Computed values

formula  symmetry  case  functional  remark  result
amorphous Ga-Zn-O with Ga:Zn = 1:5  -  Zn atom (with a share of the trapped electrons; neighbours O at 2.05, 2.06 and 2.14 Å; nearest metal Zn at 2.42 Å; 3.67 Å from the defect) at interstitial H (charge -1; as a hydroxyl; nearest metals Zn at 2.3 Å, Zn at 2.3 Å, Zn at 2.4 Å, Zn at 2.6 Å and Zn at 2.9 Å)  LAK ΔSCF on r2SCAN geometries  not checked against measurements; a learned potential made the glass; it may ionize in a larger cell; metals trap two of the electrons, and in HSE06 such forms are almost never as stable as charge +1; includes a lasting rearrangement of the glass; without the cell's charged background, about 0.2 eV higher per unit of positive charge  core-level Zn 2p binding-energy shift (relative to its element's mean in the defect-free film) -0.41 eV
amorphous Ga-Zn-O with Ga:Zn = 5:1  -  Zn atom (with a share of the trapped electrons; neighbours O at 1.94, 2.05 and 2.31 Å; nearest metal Ga at 2.49 Å; 3.03 Å from the defect) at interstitial H (charge -1; as a hydroxyl; nearest metals Ga at 2.4 Å, Ga at 2.5 Å, Ga at 2.5 Å, Ga at 2.6 Å and Zn at 2.6 Å)  r2SCAN ΔSCF  not checked against measurements; a learned potential made the glass; metals trap two of the electrons; includes a lasting rearrangement of the glass; without the cell's charged background, about 0.2 eV higher per unit of positive charge  core-level Zn 2p binding-energy shift (relative to its element's mean in the defect-free film) -0.05 eV
amorphous In-Zn oxide (In:Zn = 1:5)  -  Zn atom (neighbours O at 1.89, 1.95, 1.96 and 2.06 Å; nearest metal Zn at 2.74 Å), defect-free, quenched sample 3  r2SCAN ΔSCF  not checked against measurements; a learned potential made the glass  core-level Zn 2p binding-energy shift (relative to its element's mean in the defect-free film) -0.12 eV
amorphous Al2O3/amorphous InGaZn4O7 heterostructure  -  added Zn atom (bonded to 4 O at 1.89 to 2.24 Å; 0.2 Å into the amorphous InGaZn4O7 from the interface) at Zn on Al's site (charge -1; 0.2 Å into the amorphous InGaZn4O7 from the interface) in a stack  r2SCAN ΔSCF on HSE06 geometries  atoms' shifts narrowly missed their lab check; one small model of the interface  core-level Zn 2p binding-energy shift (relative to the mean line inside the amorphous InGaZn4O7 without the defect) -0.53 eV
amorphous In-Zn-O with In:Zn = 1:3  -  Zn atom (neighbours O at 1.95, 1.99, 2.03 and 2.05 Å; nearest metal Zn at 2.94 Å; 2.12 Å from the defect) at an O vacancy (charge +2; the missing O was bonded to 1 In and 4 Zn; nearest metals Zn at 2.0 Å, Zn at 2.1 Å, Zn at 2.3 Å, In at 2.4 Å and Zn at 3.0 Å)  r2SCAN ΔSCF  not checked against measurements; a learned potential made the glass; includes a lasting rearrangement of the glass; without the cell's charged background, about 0.2 eV higher per unit of positive charge  core-level Zn 2p binding-energy shift (relative to its element's mean in the defect-free film) 0.36 eV
amorphous In-Ga-Zn oxide (In:Ga:Zn = 3:1:1)  -  Zn atom (neighbours O at 1.91, 1.93 and 1.94 Å; nearest metal Zn at 3.14 Å; 2.66 Å from the defect) at an O vacancy (charge +2; the missing O was bonded to 3 In and 1 Zn; nearest metals In at 2.2 Å, In at 2.4 Å, Zn at 2.7 Å, In at 2.7 Å and Zn at 2.9 Å)  LAK ΔSCF on r2SCAN geometries  not checked against measurements; a learned potential made the glass; without the cell's charged background, about 0.2 eV higher per unit of positive charge  core-level Zn 2p binding-energy shift (relative to its element's mean in the defect-free film) 0.71 eV
amorphous 10:1:1 indium-gallium-zinc oxide  -  Zn atom (neighbours O at 1.92, 2.04 and 2.07 Å; H at 1.65 Å; nearest metal Zn at 3.22 Å; 1.65 Å from the defect) at an O vacancy holding one H (charge -1; as H on metal; the missing O was bonded to 3 In and 1 Zn; nearest metals In at 2.1 Å, In at 2.1 Å, Zn at 2.2 Å, In at 2.6 Å and Zn at 3.7 Å)  HSE06 ΔSCF on r2SCAN geometries  not checked against measurements; a learned potential made the glass; it may ionize in a larger cell; metals trap two of the electrons, and in HSE06 such forms are almost never as stable as charge +1; without the cell's charged background, about 0.2 eV higher per unit of positive charge  core-level Zn 2p binding-energy shift (relative to its element's mean in the defect-free film) 0.13 eV
simulation model 2 of a non-crystalline SiO2 layer over non-crystalline InGaZnO4  -  Zn atom (bonded to 4 O at 1.93 to 2.12 Å; 1.9 Å from the defect's centre; 2.1 Å into the amorphous InGaZnO4 from the interface) at N on O's site with added H (charge +5; spin moment 1 μB; 0.9 Å into the amorphous InGaZnO4 from the interface) in a stack  r2SCAN ΔSCF on HSE06 geometries  atoms' shifts narrowly missed their lab check; one small model of the interface; the mean of any spin-split line; includes a wider rearrangement of the stack; an unsure alignment; atoms move off their sites  core-level Zn 2p binding-energy shift (relative to the mean line inside the amorphous InGaZnO4 without the defect) 1.98 eV
amorphous 2:1:3 indium-gallium-zinc oxide  -  Zn atom (with a share of the trapped electrons; neighbours O at 1.95 and 2.04 Å; H at 1.74 Å; nearest metal In at 2.57 Å; 1.15 Å from the defect) at an O vacancy holding one H (charge -1; as H on metal; the missing O was bonded to 1 In and 2 Zn; nearest metals Zn at 1.2 Å, In at 1.8 Å, Zn at 2.0 Å, Zn at 3.2 Å and Zn at 3.3 Å)  LAK ΔSCF on r2SCAN geometries  not checked against measurements; a learned potential made the glass; it may ionize in a larger cell; metals trap two of the electrons, and in HSE06 such forms are almost never as stable as charge +1; without the cell's charged background, about 0.2 eV higher per unit of positive charge  core-level Zn 2p binding-energy shift (relative to its element's mean in the defect-free film) 0.06 eV
amorphous 1:3:6 indium-gallium-zinc oxide  -  Zn atom (neighbours O at 1.99, 2.00 and 2.03 Å; H at 1.61 Å; nearest metal Zn at 2.89 Å; 1.61 Å from the defect) at an O vacancy holding one H (charge -1; as H on metal; the missing O was bonded to 2 Ga and 2 Zn; nearest metals Zn at 1.8 Å, Zn at 2.2 Å, Ga at 2.7 Å, Ga at 3.1 Å and Ga at 3.4 Å)  r2SCAN ΔSCF  not checked against measurements; a learned potential made the glass; it may ionize in a larger cell; metals trap two of the electrons, and in HSE06 such forms are almost never as stable as charge +1; without the cell's charged background, about 0.2 eV higher per unit of positive charge  core-level Zn 2p binding-energy shift (relative to its element's mean in the defect-free film) 0.32 eV
amorphous In-Ga-Zn oxide (In:Ga:Zn = 1:4:1)  -  Zn atom (with a share of the trapped electrons; neighbours O at 1.96, 1.99 and 2.04 Å; nearest metal Ga at 2.39 Å; 4.61 Å from the defect) at an O vacancy holding one H (charge -1; as H on metal; the missing O was bonded to 1 In, 1 Ga and 2 Zn; nearest metals Zn at 1.9 Å, Zn at 2.0 Å, Ga at 2.2 Å, In at 2.2 Å and Ga at 3.4 Å)  LAK ΔSCF on r2SCAN geometries  not checked against measurements; a learned potential made the glass; metals trap two of the electrons, and in HSE06 such forms are almost never as stable as charge +1; includes a lasting rearrangement of the glass; without the cell's charged background, about 0.2 eV higher per unit of positive charge  core-level Zn 2p binding-energy shift (relative to its element's mean in the defect-free film) -0.10 eV
zinc-blende ZnSe  F-43m  Li–vacancy defect pair (Li_Zn–V_Se), charge +1, atom: Zn with 3 Se at 2.37 to 2.38 Å, 3.1 Å from the defect  r2SCAN ΔSCF  such values missed their lab check, which had only other elements  core-level Zn 2p binding-energy shift (relative to the perfect crystal) 0.94 eV; initial-state part of the Zn 2p shift (relative to the perfect crystal) 0.90 eV; final-state (screening) part of the Zn 2p shift (relative to the perfect crystal) 0.04 eV